According to HSE06 on r²SCAN geometries, an O atom (bonded to 2 In and 2 Zn; 3.25 Å from the defect) at an O vacancy (charge 0; the missing O was bonded to 3 In and 1 Zn; nearest metals Zn at 1.6 Å, In at 2.0 Å, In at 2.2 Å, In at 2.4 Å and In at 3.6 Å) in amorphous oxide with a metal composition of In:Ga:Zn = 5:1:3 (remark: such values missed their lab check; a learned potential made the glass; it may ionize in a larger cell) has a ¹⁷O NMR quadrupolar coupling parameter C_Q of 2.83 MHz.
At the transition-state theory on r²SCAN+rVV10 level, the reaction OH* + OctPO3H2 → C8H18O3P* + H2O (OctPO3H2 = octylphosphonic acid) on methyl-functionalized amorphous SiO₂ (model of SiOCH) with 2.8 Si-CH₃/nm² and 1.4 OH/nm² (2.90 nm² surface unit cell, gas-phase pressure of 10 Pa) (remark: this method missed its lab check on sticking probabilities; one patch of a glass that a learned potential made; the slab may have a lower form) shows a log10 of the net rate per site in s⁻¹ at 150 °C, for this reaction in the absence of competing ones of 2.2, a log10 of the net rate per site in s⁻¹ at 250 °C, for this reaction in the absence of competing ones of 1.0, a log10 of the net rate per site in s⁻¹ at 350 °C, for this reaction in the absence of competing ones of 0.0 and a log10 of the net rate per site in s⁻¹ at 450 °C, for this reaction in the absence of competing ones of -0.7.
At the HSE06 + Boltzmann transport with a constant relaxation time level, C49 HfSi2 in Cmcm (r2SCAN structure, axes c < a < b) (remark: the same calculation in r2SCAN missed its lab check on Hall coefficients for a constant mean free path; so anisotropic that a polycrystal's value can lie far from the mean) shows a normal Hall coefficient at 295 K (low field along a, negative for n-type conduction) of -16.9 ×10⁻¹⁰ m³/C, an ordinary low-field Hall coefficient RH for B ∥ b at 295 K (negative for electrons) of -1.86 ×10⁻¹⁰ m³/C, a weak-field ordinary Hall constant at 295 K for a c-axis field (positive if hole-like) of -20.1 ×10⁻¹⁰ m³/C and an ordinary ⟨RH⟩ (295 K, B → 0, orientation average) of -13.0 ×10⁻¹⁰ m³/C.
According to RPBE ΔSCF on r²SCAN+rVV10 geometries, a surface Mo atom (bonded to H, O and 10 Mo, and to Br of the adsorbate; 1.1 Å below the adsorbate-free surface's top heavy atom) beside reacted HBr (split into Br (on Mo) and H (on Mo)) on Mo(110)-(2×1) with 0.5 ML of O in threefold hollow sites (at a coverage of 0.89/nm²) (remark: other products may be lower) has a Mo 3d5/2 core-electron binding energy (CEBE) from EF on a scale anchored to one measured line of 228.20 eV and a Mo 3d5/2 binding energy shift relative to the substrate peak of 0.31 eV.